Simulation summary

rev-vdW-DF2//r2SCAN+rVV10 predicts that the ligand transfer F* + GeCl4 → Cl* + GeFCl3, which hands Cl to a top Zn atom (originally bonded to 4 F and 1 O) on fluorinated wurtzite ZnO(10-10), with 11.9 F per nm² (1.34 nm² cell) (remark: not checked against measurements; the surface is metastable, as it has a lower form) has an energy of the lowest-energy bound state located relative to the separated reactants of -0.90 eV and an energy of the separated products relative to the most strongly bound state found of 0.50 eV.

RPBE//r2SCAN+rVV10 gives the ligand transfer F* + HI → I* + HF, which hands I to a top Al atom (originally bonded to 2 O and 2 F) on fluorine-passivated α-Al₂O₃(0001) with 10.2 fluorine atoms per nm² (1.37 nm² surface cell) (remark: not checked against measurements; the starting site has a lower form) an energy of the lowest-energy bound state located relative to the separated reactants of 0.17 eV and an energy of the separated products relative to the most strongly bound state found of 0.21 eV.